Calculated properties

the reaction MoO2Cl2* + Si* → MoO2Cl* + SiCl* on Mo(111) | harmonic transition-state theory on r²SCAN+rVV10//rev-vdW-DF2 (remark: the same calculation in rev-vdW-DF2 missed its lab check on barriers) | common logarithm of the rate constant of the forward reaction in s⁻¹ per site, at 200 °C and unit coverages 5.8 | common logarithm of the rate constant of the forward reaction in s⁻¹ per site, at 300 °C and unit coverages 7.4 | common logarithm of the rate constant of the forward reaction in s⁻¹ per site, at 400 °C and unit coverages 8.2
Si(CH3)3* dissociation into Si(CH3)2* and CH3* on Ru(0001) | harmonic transition-state theory on r²SCAN+rVV10//rev-vdW-DF2 (remark: the same calculation in rev-vdW-DF2 missed its lab check on barriers) | log10 of the forward rate coefficient in s⁻¹ at 200 °C 10.9 | log10 of the forward rate coefficient in s⁻¹ at 300 °C 11.2 | log10 of the forward rate coefficient in s⁻¹ at 400 °C 11.4 | log₁₀(k_−1/s⁻¹), reverse step, per site with θ = 1 for each reacting adsorbate, T = 300 °C 5.7
*CH3CH(CH3)O → *CH3C(CH3)O + *H on C54-TiSi2(111) (Si-terminated) | harmonic transition-state theory on rev-vdW-DF2 (remark: this method missed its lab check on barriers) | log10 of the forward rate coefficient in s⁻¹ at 200 °C 0.8 | log10 of the forward rate coefficient in s⁻¹ at 300 °C 3.0 | log10 of the forward rate coefficient in s⁻¹ at 400 °C 4.5 | log₁₀(k_−1/s⁻¹), reverse step, per site with θ = 1 for each reacting adsorbate, T = 300 °C 6.7
*MoOCl4 → *MoOCl3 + *Cl on t-MoSi2(112) (tetragonal phase, Si-terminated) | harmonic transition-state theory on r²SCAN+rVV10//rev-vdW-DF2 (remark: the same calculation in rev-vdW-DF2 missed its lab check on barriers; the surface itself rearranges; the barrier may be too low, as DFT didn't follow the whole path; it probably has a faster way to split) | log10 of the forward rate coefficient in s⁻¹ at 200 °C 11.0 | log10 of the forward rate coefficient in s⁻¹ at 300 °C 11.3 | log10 of the forward rate coefficient in s⁻¹ at 400 °C 11.5 | log₁₀(k_−1/s⁻¹), reverse step, per site with θ = 1 for each reacting adsorbate, T = 300 °C -1.7 | log10 of the reactive sticking coefficient at 300 °C 0.0
Ir(CH2CHCH2)(CO)2* dissociation into Ir(CO)2* and CH2CHCH2* on Ir(111) | harmonic transition-state theory on r²SCAN+rVV10//rev-vdW-DF2 (remark: the same calculation in rev-vdW-DF2 missed its lab check on barriers) | log10 of the forward rate coefficient in s⁻¹ at 200 °C 3.9 | log10 of the forward rate coefficient in s⁻¹ at 300 °C 5.5 | log10 of the forward rate coefficient in s⁻¹ at 400 °C 6.6 | log₁₀(k_−1/s⁻¹), reverse step, per site with θ = 1 for each reacting adsorbate, T = 300 °C 4.6
the reaction RuH2* + H* → RuH* + H2* on Al-terminated RuAl(100) | harmonic transition-state theory on optB88-vdW//rev-vdW-DF2 (remark: the same calculation in rev-vdW-DF2 missed its lab check on barriers; a stray imaginary mode, so a lower structure may lie near; a lower minimum lies just before the saddle; no saddle was found on the path) | common logarithm of the rate constant of the forward reaction in s⁻¹ per site, at 200 °C and unit coverages 4.0 | common logarithm of the rate constant of the forward reaction in s⁻¹ per site, at 300 °C and unit coverages 6.4 | common logarithm of the rate constant of the forward reaction in s⁻¹ per site, at 400 °C and unit coverages 8.1
elementary step CO2* → CO* + O* on O-covered Rh(111) with 6.0 preadsorbed O atoms per nm², 1.01 nm² surface supercell | harmonic transition-state theory on optB88-vdW//rev-vdW-DF2 (remark: the same calculation in rev-vdW-DF2 missed its lab check on clean surfaces' barriers; the barrier may be too high, as the path starts above the reactants' lowest state) | log10 of the forward rate coefficient in s⁻¹ at 200 °C -3.0 | log10 of the forward rate coefficient in s⁻¹ at 300 °C -0.5 | log10 of the forward rate coefficient in s⁻¹ at 400 °C 1.2 | log₁₀(k_−1/s⁻¹), reverse step, per site with θ = 1 for each reacting adsorbate, T = 300 °C 0.6 | base-10 logarithm of the reaction probability per incident gas molecule at 300 °C, if not blocked by the layer -12.0
dissociation of SiH3OC(CF3)(CHC(CF3)(O))* into hfac* and SiH3* on the Cu(111) surface, hfac: hexafluoroacetylacetonate | harmonic transition-state theory on r²SCAN+rVV10//rev-vdW-DF2 (remark: the same calculation in rev-vdW-DF2 missed its lab check on barriers; it probably has a faster way to split) | log10 of the forward rate coefficient in s⁻¹ at 200 °C 6.8 | log10 of the forward rate coefficient in s⁻¹ at 300 °C 7.8 | log10 of the forward rate coefficient in s⁻¹ at 400 °C 8.6 | log₁₀(k_−1/s⁻¹), reverse step, per site with θ = 1 for each reacting adsorbate, T = 300 °C 7.1 | log10 of the reactive sticking coefficient at 300 °C 0.0
elementary step CCHCHCC* → CHCC* + CHC* on CoAl(110) with mixed Al/Co termination | harmonic transition-state theory on optB88-vdW//rev-vdW-DF2 (remark: the same calculation in rev-vdW-DF2 missed its lab check on barriers) | log10 of the forward rate coefficient in s⁻¹ at 200 °C -5.0 | log10 of the forward rate coefficient in s⁻¹ at 300 °C -1.9 | log10 of the forward rate coefficient in s⁻¹ at 400 °C 0.3 | log₁₀(k_−1/s⁻¹), reverse step, per site with θ = 1 for each reacting adsorbate, T = 300 °C 6.8